Calculated properties

Within HSE06, Ni2Ru4Lu5Y [I4/mmm, tetragonal] is found to have a computed band gap of 0.0 eV.
Within r²SCAN, a (101) film of Hf3Si2 (about 8 Å thick, with Ta for the outermost Hf) is found to have a density of states within about 0.2 eV of the Fermi energy of 0.648 states/eV per atom.
Within HSE06, ordered In0.25Ga0.75P0.5As0.5 [Cm, monoclinic] is found to have a hole effective mass m_h* harmonically averaged over directions of 0.233 m_0 and an E_mix (ref. In2PAs and Ga2PAs, both Pmc21) of 23.94 meV/atom.
The (100) facet of MgCaGe [Pnma, orthorhombic] (18.5 Å thick) was studied in HSE06, where its VBM depth below vacuum equals 2.2 eV.